[DD-RSH-CAM] GaAl₇N₈ [Cm], point defect Sb(Al), alloy with ordered site occupancy, 4b crystallographic site with 4 adjacent nitrogen atoms, 1.89 Å away on average: distance from the Sb atom to its nearest neighbour, N (charge -2) = 2.14 Å, displacement of the Sb atom from the lattice site (charge -2) = 0.41 Å